Ge(111), with one H on each top Ge atom, etch step (*Ge)GeH3 + HF(g) → *GeH + GeH3F(g) (HF breaking the last Ge-Ge back bond), 1.25 nm² cell / r2SCAN+rVV10 (remark: its k-points omit Γ, so the gap may be too wide) / computed gap of the thin slab with its surface states (before the step): 1.49 eV / computed gap of the thin slab with its surface states (at the transition state): 1.49 eV / computed gap of the thin slab with its surface states (after the step, with any gaseous product gone): 1.49 eV
hexagonal GeO2, (Va(Ge) + H(i)) complex, charge -3, C1 symmetry, local vibrational mode: the 2nd highest of 3, a bend or wag of H across its bond to O / PBEsol at r2SCAN's lattice / harmonic wavenumber (72-site cell, one k-point): 1279 cm-1